| formula | space group | case | experiment | theory | result |
|---|---|---|---|---|---|
| tetragonal Sr₂NbZrO₆ | P4/mmm | - | - | PBE+U | lowest optical phonon at the zone centre (negative if imaginary) 27.21 cm⁻¹ |
| YGaN2 | I41/amd | on the lattice of YInN2 | - | PBE | lowest optical phonon at the zone centre (negative if imaginary) -237.3 cm⁻¹ |
| rock-salt ScN | - | +0.5% uniaxial strain along [001] | - | PBEsol | lowest optical phonon at the zone centre (negative if imaginary) 286.4 cm⁻¹ |
| HP3-SiS₂ | - | - | - | PBE | lowest optical phonon at the zone centre (negative if imaginary) 111.8 cm⁻¹ |
| tetragonal ZrS₂ | P4₂/nmc | - | - | PET-MAD-S 1.6 (machine-learned potential) | lowest optical phonon at the zone centre (negative if imaginary) -95.45 cm⁻¹ |
| HfZrSn2Se8 | - | sheet, -1.2% uniaxial strain in its plane, at right angles to a shortest lattice vector | - | MACE-MPA-0 (machine-learned potential) | lowest optical phonon at the zone centre (negative if imaginary) 37.63 cm⁻¹ |
| PbGeBr6 | P312 | - | - | r2SCAN+D3(BJ) | lowest optical phonon at the zone centre (negative if imaginary) -26.48 cm⁻¹ |
| rhombohedral BiSbSe₃ | R3m | - | - | PBE+D3 | lowest optical phonon at the zone centre (negative if imaginary) 48.70 cm⁻¹ |
| ScAl3O6 | R3 | +3.6% uniaxial strain along [0001], other dimensions held | - | rigid-ion Morse (force field) | lowest optical phonon at the zone centre (negative if imaginary) 198.2 cm⁻¹ |
| TaNbMoP3 | P3m1 | - | - | PET-MAD-S 1.6 (machine-learned potential) | lowest optical phonon at the zone centre (negative if imaginary) 126.8 cm⁻¹ |
| alpha-quartz SiO2 | P3221 | +1.6% biaxial strain in the (0001) plane | unstrained SiO2 (α-quartz, P3121): electronic permittivity 2.4 | PBE | lowest optical phonon at the zone centre (negative if imaginary) 101.8 cm⁻¹; mean electronic relative permittivity 2.383 |
| β-Sn₃N₄ | P6₃/m | - | - | PBE | lowest optical phonon at the zone centre (negative if imaginary) 56.77 cm⁻¹ |
| monoclinic ScAlO₃ | Cm | - | - | rigid-ion Morse (force field) | lowest optical phonon at the zone centre (negative if imaginary) 97.73 cm⁻¹ |
| tetragonal In₂GaP₃ | I4̄m2 | -1% biaxial strain in the (110) plane | - | PBEsol | lowest optical phonon at the zone centre (negative if imaginary) 61.04 cm⁻¹ |
| tetragonal ordered Mg₀.₅Zn₀.₅O | P4̄m2 | +0.75% biaxial strain in the (001) plane | - | PBE | lowest optical phonon at the zone centre (negative if imaginary) 185.1 cm⁻¹; mean electronic relative permittivity 3.780 |
| beta-SnSe | - | +1% biaxial strain in the (010) plane | - | LDA | lowest optical phonon at the zone centre (negative if imaginary) -42.72 cm⁻¹ |